At the HSE06 hybrid DFT level, an indium-on-phosphorus antisite in ZB InP (charge +3, spin 1/2, about Cs symmetry, nucleus: P with 4 In at 2.49 to 2.57 Å, 4.51 Å from the atom with the most spin, mean of 2 alike) (remark: this charge is never the stable one; the isotropic part lacks core polarization) shows an isotropic ³¹P hyperfine coupling constant of 32.6 MHz and a ³¹P dipolar HFC A_dip (A∥ = A_iso + 2A_dip) of 16.6 MHz.

According to r2SCAN on HSE06 geometries, a pair made of substitutional phosphorus on the silicon site and substitutional phosphorus on the silicon site in sinoite (Si2N2O) (charge +1, spin 1/2, about C1 symmetry, nucleus: P with 1 O at 1.50 Å and 3 N at 1.66 Å, part of the defect, 3.44 Å from the atom with the most spin) (remark: this charge is never the stable one; the isotropic part lacks core polarization) has an isotropic ³¹P hyperfine coupling constant of 54.5 MHz and a ³¹P dipolar HFC A_dip (A∥ = A_iso + 2A_dip) of 10.4 MHz.

At the HSE06 hybrid DFT level, a pair made of substitutional magnesium on the silicon site and substitutional phosphorus on the silicon site in β-Si3N4 (#176) (charge +1, spin 1, about C1 symmetry, nucleus: P with 4 N at 1.57 to 1.69 Å, part of the defect, 3.58 Å from the atom with the most spin) (remark: the isotropic part lacks core polarization) shows an isotropic ³¹P hyperfine coupling constant of -2.71 MHz and a ³¹P dipolar HFC A_dip (A∥ = A_iso + 2A_dip) of 0.47 MHz.

According to DD-PBE0 on HSE06 geometries, a pair made of substitutional tellurium on the phosphorus site and the gallium vacancy in zinc blende GaP (#216) (charge +1, spin 3/2, about C3v symmetry, nucleus: P with 3 Ga at 2.35 to 2.37 Å, with the most spin, mean of 3 alike) (remark: the ground state is unsure; the isotropic part lacks core polarization) has an isotropic ³¹P hyperfine coupling constant of 88.5 MHz and a ³¹P dipolar HFC A_dip (A∥ = A_iso + 2A_dip) of 65.3 MHz.

According to DD-PBE0 on HSE06 geometries, a pair made of substitutional phosphorus on the silicon site and substitutional yttrium on the zirconium site in tetragonal ZrSiO4 (#141) (charge +1, spin 1/2, about Cs symmetry, nucleus: P with 4 O at 1.53 to 1.54 Å, part of the defect, 5.29 Å from the atom with the most spin) (remark: the isotropic part lacks core polarization) has an isotropic ³¹P hyperfine coupling constant of -0.09 MHz and a ³¹P dipolar HFC A_dip (A∥ = A_iso + 2A_dip) of 0.16 MHz.